DFT results

a free-standing (001) film of 6 cation layers cut from non-polar orthorhombic (Pbcn) ZrO2, indexed on a 5.0 × 5.6 × 5.2 Å cell, with 1 H2O taken up on each face per 28 Å² cell by r2SCAN+rVV10 (remark: not checked against measurements; the Pbcn crystal isn't quite a minimum; it may have no barrier to the lower form; only metastable) -> surface stress along the cell's 5.03 Å edge (positive if tensile) 0.74 N/m, surface stress perpendicular to the cell's 5.03 Å edge (positive if tensile) -2.22 N/m